DFT results

| Formula | Space group | Case | Method | Remark | Result |
|---|---|---|---|---|---|
| single interstitial Bi atom in a-W4N | - | inserted into the largest voids, then relaxed, average over sites | r2SCAN | a learned potential made the glass | QTAIM charge of Bi at the equilibrium position -0.23 e; Bader atomic volume of Bi in the relaxed resting position 20.4 Å^3; magnetic moment of Bi at rest 0 μ_B; d_min(Bi–X) at rest, X = any neighbouring atom 2.64 Å |
| Bi adatom on free-standing O-doped 1H-MoTe2 monolayer (one upper-face Te replaced by O) | - | adatom arriving from the upper side, at its relaxed position | r2SCAN+rVV10 | - | net atomic charge of Bi from Bader analysis 0.17 e; Bi magnetic moment (Hirshfeld) 2.36 μ_B; net spin moment 3 μ_B; closest Bi–O distance 2.94 Å |
| Ta4N3 | I4/mmm | Bi on Ta's site, vacancy-ordered rock-salt structure, the lowest of the inequivalent sites | r2SCAN | - | q_Bader(Bi) 0.24 e; magnetic moment on the Bi atom 0 μ_B; V_rel 11.9 Å^3; nearest Bi–N separation 2.53 Å; nearest Bi–Ta separation 2.74 Å |
| elemental tantalum | Im-3m | Bi substitutional (BiTa) | r2SCAN | - | q_Bader(Bi) -0.86 e; magnetic moment on the Bi atom 0 μ_B; V_rel 6.3 Å^3; nearest Bi–Ta separation 2.98 Å |
| vanadium(III) nitride | P-6m2 | Bi diffusion by exchange with a vacancy, on the V sublattice, in a pair with one V vacancy | r2SCAN | a structure wasn't relaxed in its final electronic state | QB(Bi, TS) from Bader charge analysis 1.43 e; local magnetic moment on Bi in the transition state 0.04 μ_B; V_rel (saddle point) 13.9 Å^3; closest Bi-N contact in the saddle-point configuration 2.23 Å; closest Bi-V contact in the saddle-point configuration 2.70 Å |
| TiTaN2 | I41/amd | Bi replacing Ti (BiTi), ordered alloy | r2SCAN | - | q_Bader(Bi) 1.67 e; magnetic moment on the Bi atom 0 μ_B; V_rel 15.4 Å^3; nearest Bi–N separation 2.31 Å |
| trinickel silicide | Pm-3m | Bi replacing Ni (BiNi) | r2SCAN | - | q_Bader(Bi) 0.27 e; magnetic moment on the Bi atom 0 μ_B; V_rel 16.4 Å^3; nearest Bi–Ni separation 2.53 Å; nearest Bi–Si separation 2.76 Å |
| tantalum diboride | P6/mmm | Bi replacing B (BiB) | r2SCAN | - | q_Bader(Bi) -0.67 e; magnetic moment on the Bi atom 0 μ_B; V_rel 27.4 Å^3; nearest Bi–B separation 2.16 Å; nearest Bi–Ta separation 2.70 Å |